DFT results

Crystal; System; Method; Remark; Result
reaction Al(CH3CH(CH2)CH3)2(Cp)* → Al(CH3CH(CH2)CH3)(Cp)* + CH3CH(CH2)CH3* on Al-terminated γ-TiAl(110); -; optB88-vdW//rev-vdW-DF2; this method puts whole depositions too far uphill; Δ_rE for separately adsorbed species -0.54 eV
CH3CNC(ads) → CH2CNC(ads) + H(ads) on the Ru(0001) surface; -; r2SCAN+rVV10//rev-vdW-DF2; not checked against measurements; Δ_rE for separately adsorbed species -0.26 eV
reaction Ir(Me-amd)(CO)2* + H* → Ir(CO)2* + HMe-amd* on Al/Ir-terminated IrAl(110); HMe-amd: N,N'-dimethylacetamidine, Me-amd: N,N'-dimethylacetamidinate; r2SCAN+rVV10//rev-vdW-DF2; this method puts whole depositions too far uphill; Δ_rE for separately adsorbed species 0.19 eV
otherwise clean silicon (001) surface with 2×1 periodicity and a single germanium atom immediately below the reaction site; reaction H* + H* → H2(g) (recombinative desorption) at neighbouring atoms of two dimers in one row (Si-H and Si-H), 2.36 nm² cell; HSE06-D3(BJ)//r2SCAN+rVV10; "not checked against measurements; a bare dimer is flat rather than buckled in some state"; "reaction energy to the separated products 1.87 eV; reaction energy to the adsorbed products, before desorption 2.11 eV"
the reaction CHCHCHCC* → CHCHCH* + C2* on Al-terminated θ-CuAl2(001); -; optB88-vdW//rev-vdW-DF2; not checked against measurements; Δ_rE for separately adsorbed species 0.16 eV
bare W(110); "reaction [C3H7O]* + HfCp(NMe2)3 → NMe2* + [C3H7O]Hf(C5H5)(NMe2)2 (HfCp(NMe2)3 = (cyclopentadienyl)tris(dimethylamido)hafnium) at a full inhibitor layer of isopropanol (bound by iPrOH → C3H7O* + ½ H2; 4.0 per nm²), less one molecule per cell,, 1.48 nm² cell"; r2SCAN+rVV10; not checked against measurements; "energy of the adsorbed products relative to the separated reactants -0.54 eV; reaction energy to the fully separated products, referenced to the separated reactants 0.31 eV"
a-SiO2 with a surface OH coverage of 4.1 per nm²; "reaction O-H* + MoCp2H2 → O-MoH(C5H5)2* + H2 (MoCp2H2 = bis(cyclopentadienyl)dihydridomolybdenum) at a full inhibitor layer of bis(dimethylamino)dimethylsilane (bound by SiMe2(NMe2)2 + H* → SiC4H12N* + C2H7N; 2.1 per nm²), 1.45 nm² cell"; r2SCAN+rVV10; "not checked against measurements; one patch of a glass that a learned potential made; the separated products may be too high; the slab has a lower form"; reaction energy to the fully separated products, referenced to the separated reactants 0.50 eV
H-covered Si(001)-2×1; reaction Cl(g) + H* → HCl(g) (abstraction by a radical) at a surface Ge atom next to Ge, 2.36 nm² cell; r2SCAN+rVV10; not checked against measurements; "reaction energy with both reactants and products at infinite separation -1.38 eV; reaction energy ΔE, separated reactants → adsorbed products (before desorption) -1.60 eV; energy cost of desorbing the gaseous product from the surface 0.22 eV"
amorphous Al2O3; reaction Al-O + HBr → Al-Br + H-O of one molecule with one Al-O bond, mean over 3 typical bonds; r2SCAN+rVV10; "this method missed its lab check on reaction energies; a learned potential made the glass; the search is unsure in glasses with a metal; many such bonds gave no path; at some sites the attacked bond doesn't fully break"; energy of reaction from the separated gas molecule and glass, negative when energetically favored 2.45 eV
vitreous TiO2; reaction Ti-O + HF → Ti-F + H-O of one molecule with one Ti-O bond, lowest found in a search over such bonds; PBE0-D3(BJ) on r2SCAN+rVV10 geometries; "the same calculation in r2SCAN+rVV10 missed its lab check on reaction energies; a learned potential made the glass; the search is unsure in glasses with a metal; the attacked bond doesn't fully break"; energy of reaction from the separated gas molecule and glass, negative when energetically favored -1.25 eV
SiBr2Cl_ad → SiBr2_ad + Cl_ad on TiSi2(021) (C49 phase, Si termination, axes b > c > a); -; rev-vdW-DF2; not checked against measurements; Δ_rE for separately adsorbed species -0.66 eV
amorphous Si3N4 film surface with NH2 and NH site densities of 4.3 and 4.3 nm⁻², respectively; "reaction [C6H4S]H* + RuO4 → [C6H4S]ORuO2(OH)* at a full inhibitor layer of benzenethiol (bound by PhSH + NH2* → C6H5S* + NH3; 3.4 per nm²), less one molecule per cell,, 1.16 nm² cell"; rev-vdW-DF2//r2SCAN+rVV10; "not checked against measurements; its edge-sharing tetrahedra may be unusually reactive; one patch of a glass that a learned potential made; the slab has a lower form"; energy of the adsorbed products relative to the separated reactants -1.23 eV
bare Cu(111); reaction Ru(EtCp)(dmpd) → Ru(dmpd)* + EtCp* (Ru(EtCp)(dmpd) = (2,4-dimethylpentadienyl)(ethylcyclopentadienyl)ruthenium), 0.88 nm² cell; r2SCAN+rVV10; not checked against measurements; energy of the adsorbed products relative to the separated reactants -0.92 eV
CH3NH* → CH2NH* + H* on Al/Rh-terminated RhAl(110); -; optB88-vdW//rev-vdW-DF2; not checked against measurements; Δ_rE for separately adsorbed species 0.24 eV
elementary step SiCl2CH3* + * → SiClCH3* + Cl* on tetragonal WSi2(112) with Si termination; -; optB88-vdW//rev-vdW-DF2; not checked against measurements; Δ_rE for separately adsorbed species -0.28 eV
splitting of surface-bound Mo(NH2)F5 into surface-bound Mo(NH2)F4 and one fluorine adatom on the (001) face of beta-Mo2N terminated by molybdenum and nitrogen; -; rev-vdW-DF2; this method puts whole depositions too far uphill; Δ_rE for separately adsorbed species -2.23 eV
Si(100)-(2×1), with one H on each dimer atom; reaction Si-H* + RuCpEt(CO)2 → Si-Ru(C5H5)(CO)2* + C2H6 (RuCpEt(CO)2 = dicarbonyl(cyclopentadienyl)(ethyl)ruthenium), 1.18 nm² cell; optB88-vdW//r2SCAN+rVV10; not checked against measurements; "energy of the adsorbed products relative to the separated reactants -2.07 eV; reaction energy to the fully separated products, referenced to the separated reactants -1.76 eV; reaction energy for desorption of the gaseous product 0.31 eV"
the reaction cyclo[CH(O)CHCHCHCH]* → (Cp)* + O* on Ni(111); -; optB88-vdW//rev-vdW-DF2; not checked against measurements; Δ_rE for separately adsorbed species -1.05 eV
conversion of adsorbed MoO2(CH3)I and adsorbed hydrogen into adsorbed MoO2I and adsorbed CH4 on Mo(110); -; r2SCAN+rVV10//rev-vdW-DF2; "this method puts whole depositions too far uphill; a bond is so stretched that an adsorbate may be little more than its pieces"; Δ_rE for separately adsorbed species 0.36 eV
SiH2CH3* ⟶ SiHCH3* + H* at the Si-terminated (011) facet of RhSi (MnP structure type, lattice constants b < a < c); -; r2SCAN+rVV10//rev-vdW-DF2; not checked against measurements; Δ_rE for separately adsorbed species -0.11 eV
the reaction SiCl3CH2CHCH2* → SiCl2CH2CHCH2* + Cl* on Si-terminated IrSi(011) (axes b < a < c); -; r2SCAN+rVV10//rev-vdW-DF2; not checked against measurements; Δ_rE for separately adsorbed species -1.75 eV
a-WO3 with 4.1 OH/nm² (W native oxide model); reaction O-H* + Ru(tmm)(CO)3 → O-Ru(CO)3(tmm·H)* (Ru(tmm)(CO)3 = tricarbonyl(trimethylenemethane)ruthenium), 1.46 nm² cell; ωB97M-V//r2SCAN+rVV10; "not checked against measurements; one patch of a glass that a learned potential made"; energy of the adsorbed products relative to the separated reactants -1.23 eV
CH3CH2CH2* → CH3CHCH2* + H* on Ni/Si-terminated NiSi(111); -; rev-vdW-DF2; not checked against measurements; Δ_rE for separately adsorbed species -0.20 eV
the reaction CH2NC* → CHNC* + H* on Rh(111); -; optB88-vdW//rev-vdW-DF2; not checked against measurements; Δ_rE for separately adsorbed species 0.31 eV
conversion of Al(N(CH3)2)3 and Ta(CH3)3Cl2 into Al(N(CH3)2)3Cl and Ta(CH3)3Cl (all adsorbed) on the aluminum-terminated (110) face of Al3Ta; -; rev-vdW-DF2; "this method puts whole depositions too far uphill; an adsorbed state has a lower form, perhaps behind a barrier"; Δ_rE for separately adsorbed species -1.53 eV
vitreous Ta3N5; reaction Ta-N + HF → Ta-F + H-N of one molecule with one Ta-N bond, at one 1.91 Å bond picked as typical, with the attacked Ta bonded to 5 N, and the leaving N to 3 Ta at angles of 118° and 127° to the bond; PBE0-D3(BJ) on r2SCAN+rVV10 geometries; "the same calculation in r2SCAN+rVV10 missed its lab check on reaction energies; a learned potential made the glass; other bonds change too; the search is unsure in glasses with a metal; the molecule splits at another bond first; the attacked bond doesn't fully break"; energy of reaction from the separated gas molecule and glass, negative when energetically favored -0.06 eV
a-HfO2 with a surface OH coverage of 6.7 per nm²; "reaction C3H7O* → C3H6 + O* + H* at a full inhibitor layer of isopropanol (bound by iPrOH + OH* → C3H7O* + H2O; 5.0 per nm²), 1.19 nm² cell"; optB88-vdW//r2SCAN+rVV10; "r2SCAN+rVV10 missed its lab check on layers' densities and losses; one patch of a glass that a learned potential made"; "E_rxn, adsorbed final state 0.71 eV; reaction energy to the separated products 1.17 eV; reaction energy for desorption of the gaseous product 0.46 eV"
OH-terminated 4H-SiC(0001) (one OH per surface Si atom); reaction O-H* + MoOCl4 → O-MoCl4(OH)*, 0.98 nm² cell; HSE06-D3(BJ)//r2SCAN+rVV10; "not checked against measurements; on the hexagonally stacked one of this polytype's two terraces"; energy of the adsorbed products relative to the separated reactants 0.70 eV
H abstraction from SiH2OCH(CH2N(CH3)2)(CH3)* by the Si-terminated NiSi2(111) surface to give SiHOCH(CH2N(CH3)2)(CH3)* and H*; -; rev-vdW-DF2; not checked against measurements; Δ_rE for separately adsorbed species 0.28 eV
ZnF2 (110); ligand transfer F* + HBr → Br* + HF, which hands Br to a top Zn atom (originally bonded to 5 F), 1.65 nm² cell; ωB97M-V//r2SCAN+rVV10; not checked against measurements; "energy of the separated products relative to the separated reactants -0.27 eV; reaction energy before product desorption, relative to the separated reactants -0.91 eV; desorption energy of the gaseous reaction product 0.64 eV; reaction energy ΔE = E(separated products) − E(separated reactants), lowest-energy surface structure found -0.45 eV"
Al(CH3CH(CH2)CH3)3Cl* + Ti(CH3)Cl2* → Al(CH3CH(CH2)CH3)2Cl* + Ti(CH3CH(CH2)CH3)(CH3)Cl2* on the Al-terminated Al3Ti(110) surface; -; optB88-vdW//rev-vdW-DF2; this method puts whole depositions too far uphill; Δ_rE for separately adsorbed species -0.42 eV
NH3(ads) → NH2(ads) + H(ads) on the Co(0001) surface; -; rev-vdW-DF2; not checked against measurements; Δ_rE for separately adsorbed species -0.07 eV